## Sn2Zr3CGe4 in Imm2
DFT (r2SCAN) results
ΔH_f: 0.2 eV per atom

## Sn2GeSi5 in P3m1
DFT-PBE results
remark: doubtful: it includes the strain energy of another functional's geometry
ΔH_f: 0.1 eV per atom

## SnPtS2Te2 in Cm
DFT-PBE results
remark: doubtful: it includes the strain energy of another functional's geometry
ΔH_f: -0.3 eV per atom

## GaAlO3 in Cc
MACE-MPA-0 (machine-learned potential) results
ΔH_f: -2.5 eV per atom

## Y12Co6Pb in Im-3
DFT-PBE results
ΔH_f: -0.3 eV per atom

## PbSi3C4 in Cm
PET-MAD-S 1.6 (machine-learned potential) results
ΔH_f: 0.3 eV per atom

## Ta2W3C2N3 in Pm
SevenNet-l3i5 (machine-learned potential) results
ΔH_f: -0.5 eV per atom

## Ba2TaOsO6 in P4/mmm
MACE-MPA-0 (machine-learned potential) results
ΔH_f: -2.5 eV per atom

## MgIn3 in Pm-3m
DFT-PBEsol results
ΔH_f: -0.1 eV per atom

## MgAgInSn in F-43m
DFT-PBEsol results
ΔH_f: 0.0 eV per atom

## potassium tetraselenoantimonate in R3c
PET-OMAD-S+D3(BJ) (machine-learned potential) results
remark: doubtful
ΔH_f: -0.8 eV per atom

## LiAlTe2 in R3m
rev-vdW-DF2 results
ΔH_f: -0.6 eV per atom